r²SCAN run on CaMgSe2 [P4/mmm] (remark: without LO-TO splitting) finished: top zone-centre optical mode = 242 cm-1
r²SCAN run on CoMn2Zn [P4mm, No. 99], +1.5% biaxial strain in the (100) plane finished: unit-cell parameter c = 6.109 Å, crystallographic density Dx = 7.117 g/cm3, mean NN distance = 2.537 Å, minimum distance from Co to its nearest neighbors = 2.467 Å, maximum first-shell Co–neighbour separation r_max = 3.072 Å, relative change in the (100) interplanar spacing = -1.489 %
r2SCAN+rVV10 run on F2NaSe2 [C2/m, No. 12] finished: electronic density of states near the Fermi level (within about 0.2 eV) = 0.075 states/eV per atom
HSE run on B7N4P3 [I-4m2] finished: theoretical minimum direct band gap = 1.644 eV
LDA run on AuInMg [F-43m, No. 216] finished: electronic density of states near the Fermi level (within about 0.2 eV) = 0.380 states/eV per atom, ⟨vF⟩ = 10.95 10⁵ m/s, shear modulus (VRH average) = 23.10 GPa, Hill-averaged Young's modulus = 63.25 GPa, single-crystal elastic constant C11 = 109.2 GPa, single-crystal elastic constant C12 = 66.05 GPa
PET-OMat-S (machine-learned potential) run on AlCo3Mn2 [Cmmm, No. 65] finished: average volume per atom = 11.5 Å³/atom
GGA-PBEsol run on Bi3Ga3Se5Te [Cm, No. 8] finished: bulk modulus B0 = 43 GPa
MS-PBEl run on Ba2CInSr [P4/mmm, No. 123] finished: electronic density of states near the Fermi level (within about 0.2 eV) = 1.613 states/eV per atom
r²SCAN run on VAu [P4/nmm], at 16 GPa finished: a = 3.120 Å, unit-cell parameter c = 5.906 Å, crystallographic density Dx = 14.32 g/cm3, mean NN distance = 2.607 Å, minimum distance from V to its nearest neighbors = 2.570 Å, maximum first-shell V–neighbour separation r_max = 2.776 Å
PET-OMAD-S (machine-learned potential) run on BaSrMo2O8 [Pm], +0.8% biaxial strain in the (100) plane finished: strain energy Es = 0.287 meV atom⁻¹, mean in-plane stress σ∥ (positive = tensile) = 0.353 GPa
WC run on SeSn2 [P6_3/mmc, No. 194] (remark: doubtful) finished: electronic density of states near the Fermi level (within about 0.2 eV) = 0.402 states/eV per atom
LDA run on Al2PtTi [P4/mmm, No. 123], on the lattice of TiNiAl2 finished: theoretical band gap = 0.00 eV
PET-OMAD-S (machine-learned potential) run on Au2K6SSe3 [R3, No. 146] finished: average volume per atom = 33.2 Å³/atom
LDA run on InO4P [F-43m, No. 216] finished: shear modulus (VRH average) = 11.68 GPa, Hill-averaged Young's modulus = 33.74 GPa, single-crystal elastic constant C11 = 109.2 GPa, single-crystal elastic constant C12 = 98.39 GPa, single-crystal elastic constant C44 = 19.46 GPa
HSE run on CCoMgNi2 [P4/mmm, No. 123] finished: theoretical band gap = 0.00 eV
LDA run on CuPd2Sc [P4/mmm, No. 123] finished: lowest ω_opt(Γ) (< 0 if imaginary) = 148.6 cm-1
GGA-PBEsol run on SrMg2Cu [R3m] finished: single-crystal elastic constant C13 = 19.19 GPa, single-crystal elastic constant C33 = 32.11 GPa, single-crystal elastic constant C44 = 15.30 GPa, orientationally averaged unscreened plasma frequency = 5.207 eV, in-plane Drude plasma frequency = 5.701 eV, c-axis Drude plasma frequency = 4.041 eV
HSE run on Ca2O3V [Immm, No. 71], -1.6% uniaxial strain along [010] finished: maximum first-shell O–neighbour separation r_max = 2.415 Å, average strain perpendicular to the loading direction = 0.296 %
GGA-PBEsol run on GeMg2PSb3Si [P1, No. 1] (remark: doubtful) finished: total (electronic + ionic) dielectric constant = 16.2
GGA-PBEsol run on Ca2SnSe3 [P-3m1] finished: ΔHf = -1.48 eV per atom
SevenNet-0 (machine-learned potential) run on AuNi2Pt3 [P4/mmm, No. 123], at 2.5 GPa (remark: without LO-TO splitting) finished: top zone-centre optical mode = 225 cm-1
DD-r2SCANH run on BaMg3O4 [Cmmm, No. 65] finished: theoretical minimum direct band gap = 5.059 eV
PBEsol+DMFT run on Ir5Ru [Cmmm, No. 65], +1% biaxial strain in the (001) plane finished: largest persistent d-electron local moment in the paramagnet = 0.120 Bohr magnetons, largest instantaneous d-shell magnetic moment = 1.572 Bohr magnetons, quasiparticle mass enhancement = 1.041
r²SCAN run on ordered NbGa0.5Al1.5 [R-3m, No. 166], at 9 GPa finished: relative volume variation = -5.201 %